First-principles data

Crystal & Space group & Case & Theory & CBM effective mass [m_e] \\
\hline
alpha-NaAlO2 & R-3m & +1% uniaxial strain along [1-100] & r2SCAN & 0.41 \\